Calculated properties

r2SCAN with spin–orbit coupling + Boltzmann transport with a constant mean free path gives Y2Ni2Ga (Immm) (r2SCAN structure, axes a < b < c) (remark: the same calculation in r2SCAN missed its lab check; a component's sign depends on the scattering that is assumed; so anisotropic that a polycrystal's value can lie far from the mean) an ordinary RH (B ∥ a, B → 0, 295 K) of 0.237 ×10⁻¹⁰ m³/C, an ordinary Hall coefficient for B ∥ b and ωcτ ≪ 1 at 295 K (RH < 0 for electrons) of 3.54 ×10⁻¹⁰ m³/C, an ordinary part of the weak-field Hall coefficient at 295 K for H//c (RH < 0 if electron-like) of 4.71 ×10⁻¹⁰ m³/C and an orientationally averaged weak-field ordinary Hall coefficient at 295 K of 2.83 ×10⁻¹⁰ m³/C.
PBEsol + Boltzmann transport with a constant mean free path predicts that MgZn2-type YRe2 (DFT-r2SCAN optimised crystal structure) (remark: the same calculation in r2SCAN missed its lab check; the mean Hall coefficient's sign depends on the scattering that is assumed) has an ordinary RH (B ∥ a, B → 0, 295 K) of -2.26 ×10⁻¹⁰ m³/C, an ordinary part of the weak-field Hall coefficient at 295 K for H//c (RH < 0 if electron-like) of 0.366 ×10⁻¹⁰ m³/C and an orientationally averaged weak-field ordinary Hall coefficient at 295 K of -1.38 ×10⁻¹⁰ m³/C.
r2SCAN + Boltzmann transport with a constant mean free path gives rhombohedral Y3Pd2 (#148) (DFT-r2SCAN optimised crystal structure) (remark: this method missed its lab check; a lower, magnetic state may exist; the bands' parts of the mean Hall coefficient nearly cancel, so unequal scattering could change even its sign) an ordinary RH (B ∥ a, B → 0, 295 K) of -1.75 ×10⁻¹⁰ m³/C, an ordinary part of the weak-field Hall coefficient at 295 K for H//c (RH < 0 if electron-like) of -0.911 ×10⁻¹⁰ m³/C and an orientationally averaged weak-field ordinary Hall coefficient at 295 K of -1.47 ×10⁻¹⁰ m³/C.
HSE06 + Boltzmann transport with a constant mean free path gives orthorhombic NbNiTe5 (#63) (r²SCAN geometry, a < b < c setting) (remark: the same calculation in r2SCAN missed its lab check; without dispersion, so weakly bound layers or chains may lie too far apart; a component's sign depends on the scattering that is assumed; so anisotropic that a polycrystal's value can lie far from the mean) an ordinary RH (B ∥ a, B → 0, 295 K) of -36.5 ×10⁻¹⁰ m³/C, an ordinary Hall coefficient for B ∥ b and ωcτ ≪ 1 at 295 K (RH < 0 for electrons) of 4.03 ×10⁻¹⁰ m³/C, an ordinary part of the weak-field Hall coefficient at 295 K for H//c (RH < 0 if electron-like) of 3.60 ×10⁻¹⁰ m³/C and an orientationally averaged weak-field ordinary Hall coefficient at 295 K of -9.62 ×10⁻¹⁰ m³/C.
LAK + Boltzmann transport with a constant relaxation time predicts that monoclinic iridium ditelluride (IrTe2) (#12) (r2SCAN-relaxed structure, b < c < a) (remark: the same calculation in r2SCAN missed its lab check on Hall coefficients for a constant mean free path; so anisotropic that a polycrystal's value can lie far from the mean) has an orientationally averaged weak-field ordinary Hall coefficient at 295 K of -1.08 ×10⁻¹⁰ m³/C.
LAK + Boltzmann transport with a constant mean free path predicts that delta-yttrium dihydride (DFT-r2SCAN optimised crystal structure) (remark: the same calculation in r2SCAN missed its lab check) has a normal Hall coefficient at 295 K (low field, negative for n-type conduction) of 0.129 ×10⁻¹⁰ m³/C.
r2SCAN + Boltzmann transport with a constant mean free path predicts that hexagonal LuPtP (#187) (DFT-r2SCAN optimised crystal structure) (remark: this method missed its lab check; the lattice has imaginary phonons at 295 K in one or more functionals; a component's sign depends on the scattering that is assumed) has an ordinary RH (B ∥ a, B → 0, 295 K) of -0.319 ×10⁻¹⁰ m³/C, an ordinary part of the weak-field Hall coefficient at 295 K for H//c (RH < 0 if electron-like) of 10.2 ×10⁻¹⁰ m³/C and an orientationally averaged weak-field ordinary Hall coefficient at 295 K of 3.20 ×10⁻¹⁰ m³/C.
HSE06 + Boltzmann transport with a constant mean free path gives tetragonal Ru2Al3 (#139) (DFT-r2SCAN optimised crystal structure) (remark: the same calculation in r2SCAN missed its lab check; so anisotropic that a polycrystal's value can lie far from the mean) an ordinary RH (B ∥ a, B → 0, 295 K) of 2.79 ×10⁻¹⁰ m³/C, an ordinary part of the weak-field Hall coefficient at 295 K for H//c (RH < 0 if electron-like) of 3.90 ×10⁻¹⁰ m³/C and an orientationally averaged weak-field ordinary Hall coefficient at 295 K of 3.16 ×10⁻¹⁰ m³/C.
PBEsol + Boltzmann transport with electron-phonon scattering gives CsCl-type LiTl (remark: the same calculation in r2SCAN missed its lab check on Hall coefficients for a constant mean free path; may not be converged; the phonons aren't converged) a normal Hall coefficient at 295 K (low field, negative for n-type conduction) of -0.061 ×10⁻¹⁰ m³/C and a phonon-limited μH(295 K) of 0.58 cm2/V·s.
r2SCAN with spin–orbit coupling + Boltzmann transport with a constant relaxation time gives orthorhombic TiPdSi (#62) (r²SCAN meta-GGA geometry, axes labelled c, a, b from longest to shortest) (remark: the same calculation in r2SCAN missed its lab check on Hall coefficients for a constant mean free path; a component's sign depends on the scattering that is assumed) an ordinary RH (B ∥ a, B → 0, 295 K) of -30.8 ×10⁻¹⁰ m³/C, an ordinary Hall coefficient for B ∥ b and ωcτ ≪ 1 at 295 K (RH < 0 for electrons) of 59.5 ×10⁻¹⁰ m³/C, an ordinary part of the weak-field Hall coefficient at 295 K for H//c (RH < 0 if electron-like) of -12.8 ×10⁻¹⁰ m³/C and an orientationally averaged weak-field ordinary Hall coefficient at 295 K of 5.29 ×10⁻¹⁰ m³/C.
r2SCAN + Boltzmann transport with a constant relaxation time gives hexagonal BaPd5 (#191) (DFT-r2SCAN optimised crystal structure) (remark: this method missed its lab check on Hall coefficients for a constant mean free path; a component's sign depends on the scattering that is assumed) an ordinary RH (B ∥ a, B → 0, 295 K) of -0.972 ×10⁻¹⁰ m³/C, an ordinary part of the weak-field Hall coefficient at 295 K for H//c (RH < 0 if electron-like) of 1.83 ×10⁻¹⁰ m³/C and an orientationally averaged weak-field ordinary Hall coefficient at 295 K of -0.037 ×10⁻¹⁰ m³/C.
HSE06 + Boltzmann transport with a constant mean free path predicts that orthorhombic Lu3Ru (#62) (relaxed using the r2SCAN functional, c the shortest axis and b the longest) (remark: the same calculation in r2SCAN missed its lab check) has an ordinary RH (B ∥ a, B → 0, 295 K) of -7.07 ×10⁻¹⁰ m³/C, an ordinary Hall coefficient for B ∥ b and ωcτ ≪ 1 at 295 K (RH < 0 for electrons) of -20.9 ×10⁻¹⁰ m³/C, an ordinary part of the weak-field Hall coefficient at 295 K for H//c (RH < 0 if electron-like) of -3.82 ×10⁻¹⁰ m³/C and an orientationally averaged weak-field ordinary Hall coefficient at 295 K of -10.6 ×10⁻¹⁰ m³/C.
r2SCAN + Boltzmann transport with a constant relaxation time predicts that SrAg5 (P6/mmm) (r2SCAN structure) (remark: this method missed its lab check on Hall coefficients for a constant mean free path) has an ordinary RH (B ∥ a, B → 0, 295 K) of -0.537 ×10⁻¹⁰ m³/C, an ordinary part of the weak-field Hall coefficient at 295 K for H//c (RH < 0 if electron-like) of -2.44 ×10⁻¹⁰ m³/C and an orientationally averaged weak-field ordinary Hall coefficient at 295 K of -1.17 ×10⁻¹⁰ m³/C.
r2SCAN + Boltzmann transport with a constant relaxation time gives cubic Li2RhAl (#216) (DFT-r2SCAN optimised crystal structure) (remark: this method missed its lab check on Hall coefficients for a constant mean free path; the mean Hall coefficient's sign depends on the scattering that is assumed) a normal Hall coefficient at 295 K (low field, negative for n-type conduction) of 0.145 ×10⁻¹⁰ m³/C.
LAK + Boltzmann transport with a constant mean free path predicts that CsC8 (P6/mmm) (r2SCAN structure) (remark: the same calculation in r2SCAN missed its lab check; so anisotropic that a polycrystal's value can lie far from the mean) has an ordinary RH (B ∥ a, B → 0, 295 K) of -7.86 ×10⁻¹⁰ m³/C, an ordinary part of the weak-field Hall coefficient at 295 K for H//c (RH < 0 if electron-like) of 1.40 ×10⁻¹⁰ m³/C and an orientationally averaged weak-field ordinary Hall coefficient at 295 K of -4.77 ×10⁻¹⁰ m³/C.
r2SCAN with spin–orbit coupling + Boltzmann transport with a constant relaxation time gives NaLi5Sn4 (R3m) (r2SCAN structure) (remark: the same calculation in r2SCAN missed its lab check on Hall coefficients for a constant mean free path) an ordinary RH (B ∥ a, B → 0, 295 K) of -12.8 ×10⁻¹⁰ m³/C, an ordinary part of the weak-field Hall coefficient at 295 K for H//c (RH < 0 if electron-like) of -8.39 ×10⁻¹⁰ m³/C and an orientationally averaged weak-field ordinary Hall coefficient at 295 K of -11.3 ×10⁻¹⁰ m³/C.